Calculated properties

Within transition-state theory on optB88-vdW//r²SCAN+rVV10, the reaction O-H* + MoCl5 → O-MoCl4* + HCl at a full inhibitor layer of acetic acid (bound by AcOH + OH* → C2H3O2* + H2O; 3.9 per nm²), less one molecule per cell, on a-Ta$_{2}$O$_{5}$ with a surface OH coverage of 4.7 per nm² (1.27 nm² cell, gas at 10 Pa) (remark: not checked against measurements; one patch of a glass that a learned potential made; the slab has a lower form; with estimated vibrations) is found to have an Arrhenius activation energy of the reaction from the adsorbed state at 400 °C of 1.03 eV, a log10 of the surface reaction rate constant relative to the adsorbed state, k in s⁻¹, T = 400 °C of 5.5, a log k$_{b}$ (base 10, backward reaction, s⁻¹) at 400 °C of 6.8 and a log10 of the reaction probability at 400 °C of 0.0.
Within DD-r²SCAN, Ni on In's site in bixbyite In2O3 [Ia-3] (in its lowest form at each charge) (remark: not checked against measurements) is found to have a lowest eigenvalue of the elastic dipole tensor in charge state +1, with the Fermi level at the VBM (positive for lattice expansion) of -16.0 eV, an elastic dipole P$_{mid}$ (intermediate eigenvalue, positive for outward expansion of the crystal), charge +1, E$_{F}$ = VBM of -16.0 eV and a maximum principal elastic dipole, charge +1, E$_{F}$ − E$_{VBM}$ = 0 (positive for expansion) of -11.8 eV.